We ran r2SCAN+rVV10 on the band of the antisymmetric Mo-O stretch of O bonded to Mo (mixed with the Si-O stretch of O bonded to Mo and Si; one mode per cell) at the reacting site after the step O-H* + MoO2Cl2 → O-MoO2Cl* + HCl on OH-terminated 4H-SiC(0001) (one OH per surface Si atom) (cell covering 1.0 square nanometres) (remark: not checked against measurements; an idealized termination; the product may have lower forms) and found that its infrared intensity I_⊥ (per cell, field perpendicular to the surface plane) is 100 km/mol.
When the band of the scissor of CH2 bonded to three Mo (one mode per cell) at the reacting site after the step Me* → CH2* + H* (earlier: Me is adsorbed alone) on uncovered (110) face of molybdenum (cell covering 1.1 square nanometres) is calculated with DFT (PBEsol) (remark: not checked against measurements; the product may have lower forms), the infrared intensity I_⊥ (per cell, field perpendicular to the surface plane) is 7.1 km/mol.
When the band of the antisymmetric Si-N stretch of NH bonded to two Si (mixed with the bend of NH bonded to two Si; 9 modes per cell) on β-Si₃N₄(0001) functionalized with NH₂ at 6.0/nm² and NH at 6.0/nm² (cell covering 1.5 square nanometres) is calculated with DFT (PBEsol) (remark: not checked against measurements), the infrared intensity I_⊥ (per cell, field perpendicular to the surface plane) is 30 km/mol.
When the band of the O-H stretch of weakly hydrogen-bonded OH bonded to Si (one mode per cell) at the reacting site after the step O-SiMe3* + AlMe2(OiPr) → O-AlMe(OiPr)* + SiMe4 (earlier: SiMe3(NMe2) binds at O-H and loses NMe2 as HNMe2) on alpha-cristobalite SiO₂ (101) surface carrying 4.9 × 10¹⁴ single silanols/cm² (cell covering 1.6 square nanometres) is calculated with rev-vdW-DF2 (remark: not checked against measurements; the product may have lower forms), the infrared intensity I_⊥ (per cell, field perpendicular to the surface plane) is 18 km/mol.
When the band of the antisymmetric Si-H stretch of SiH3 bonded to Si (mixed with the antisymmetric Si-H stretch of SiH3 bonded to C; one mode per cell) at the reacting site after the step Si2H6(g) → SiH3* + SiH3* (at the two atoms of one dimer (bare Si and bare C)) on otherwise H-terminated Si(001)-2×1 (cell covering 2.4 square nanometres) is calculated with DFT (PBEsol) (remark: not checked against measurements; the product may have lower forms), the infrared intensity I_⊥ (per cell, field perpendicular to the surface plane) is 0.0 km/mol.
We ran rev-vdW-DF2 on the band of the antisymmetric C-H stretch of CH3 bonded to Al (2 modes per cell) at the reacting site after the step AlMe2* → AlMe* + Me* (earlier: AlMe3 monomer dissociates at its bond to Me) on a-InGaZnO₄, bare surface (cell covering 1.2 square nanometres) (remark: not checked against measurements; one small patch, and a learned potential made the glass; the product may have lower forms) and found that its infrared intensity I_⊥ (per cell, field perpendicular to the surface plane) is 1.8 km/mol.
When the band of the antisymmetric Mo-O stretch of O bonded to Mo (one mode per cell) at the reacting site after the step N-H* + MoO2Cl2 → N-MoO2Cl* + HCl on (111) surface of TiN with every site of the next N layer taken by NH (cell covering 0.9 square nanometres) is calculated with rev-vdW-DF2 (remark: not checked against measurements; an idealized termination; the product may have lower forms), the infrared intensity I_⊥ (per cell, field perpendicular to the surface plane) is 0.0 km/mol.
We ran rev-vdW-DF2 on the band of the bend of CH bonded to two C and Ru (mixed with the C-C stretch of CH bonded to two C and Ru; the 3rd highest in wavenumber of 6 such; 2 modes per cell) at the reacting site after the step RuCp2 → Ru(C5H5)* + C5H5* on bare Cu(111) (0.9 nm² cell) (remark: not checked against measurements; the product may have lower forms) and found that its infrared intensity I_⊥ (per cell, field perpendicular to the surface plane) is 0.2 km/mol.
When the band of the Si-Cl stretch of Cl bonded to Si (mixed with the symmetric Ru-Si stretch of Si bonded to Cl and three Ru; one mode per cell) at the reacting site before the step SiH2Cl* → SiH2* + Cl* (earlier: SiH2Cl2 dissociates at its bond to Cl) on uncovered (0001) face of ruthenium (cell covering 1.0 square nanometres) is calculated with r2SCAN+rVV10 (remark: not checked against measurements; two H had left the Si atom beforehand, which the equation doesn't show), the infrared intensity I_⊥ (per cell, field perpendicular to the surface plane) is 81 km/mol.
We ran r2SCAN+rVV10 on the band of the rock of CH3 bonded to N (the 3rd highest in wavenumber of 3 such; one mode per cell) at the reacting site after the step Hf(NMe2)4 → Hf(NMe2)3* + NMe2* on clean GaN(101̄0) slab (cell covering 1.0 square nanometres) (remark: not checked against measurements; the product may have lower forms) and found that its infrared intensity I_⊥ (per cell, field perpendicular to the surface plane) is 1.3 km/mol.
We ran DFT (PBEsol) on the band of the bend of OH bonded to two Hf (the 2nd highest in wavenumber of 4 such; one mode per cell) at the reacting site after the step O-H* + MoO2Cl2 → O-MoO2Cl* + HCl on OH-terminated monoclinic HfO₂(001) (7.6 bridging OH nm⁻²) (cell covering 1.1 square nanometres) (remark: not checked against measurements; the product may have lower forms; rough, from few k-points) and found that its absolute IR intensity A per cell (E ∥ surface, both directions summed) is 140 km/mol.
We ran DFT (PBEsol) on the band of the O-H stretch of OH bonded to two Al (one mode per cell) at the reacting site after the step O-SiMe3* + Al2Me6 → O-Al2Me5* + SiMe4 (earlier: SiMe3(NMe2) binds at O-H and loses NMe2 as HNMe2) on hydroxylated α-Al2O3(0001), with 15.3 bridging OH per nm² (1.4 nm² cell) (remark: not checked against measurements; the product may have lower forms) and found that its infrared intensity I_⊥ (per cell, field perpendicular to the surface plane) is 9.1 km/mol.
We ran r2SCAN+rVV10 on the band of the Ge-H stretch of GeH bonded to three Ge (3 modes per cell) at the reacting site after the step BH3(g) → BH2* + H* (at two bonded surface atoms (bare Ge and bare Ge)) on H/Ge(110) (H-capped everywhere but the reacting site) (cell covering 1.4 square nanometres) (remark: not checked against measurements; the product may have lower forms) and found that its infrared intensity I_⊥ (per cell, field perpendicular to the surface plane) is 36 km/mol.
We ran DFT (PBEsol) on the band of the Ge-H stretch of GeH bonded to Ge and two Si (one mode per cell) at the reacting site after the step Si-H* + Hf(NEtMe)4 → Si-Hf(NEtMe)3* + HNEtMe on H-passivated Si₀.₅Ge₀.₅(100)-2×1 surface with one H atom per dimer atom (cell covering 1.2 square nanometres) (remark: not checked against measurements; one random arrangement of the alloy; the product may have lower forms; rough, from few k-points) and found that its absolute IR intensity A per cell (E ∥ surface, both directions summed) is 130 km/mol.
We ran r2SCAN+rVV10 on the band of the Al-N stretch of NH2 bonded to Al (4 modes per cell) at the reacting site after the step N-H* + N-Hf(NH2)3* → (N)2Hf(NH2)2* + NH3 (earlier: HfCl4 binds at N-H and loses Cl as HCl, then NH3 replaces the grafted group's Cl with NH2, releasing HCl (three times)) on AlN(101̄0) with NH₂ and H coadsorbed one per site on all first-layer Al and N atoms respectively (cell covering 0.9 square nanometres) (remark: not checked against measurements; the product may have lower forms) and found that its infrared intensity I_⊥ (per cell, field perpendicular to the surface plane) is 57 km/mol.
We ran rev-vdW-DF2 on the band of the rock of CH3 bonded to N (the 3rd highest in wavenumber of 3 such; 2 modes per cell) at the reacting site after the step SiMe3(NMe2) → SiMe3* + NMe2* on bare (010) surface of β-Ga₂O₃ (cell covering 1.4 square nanometres) (remark: not checked against measurements; the product may have lower forms) and found that its infrared intensity I_⊥ (per cell, field perpendicular to the surface plane) is 0.1 km/mol.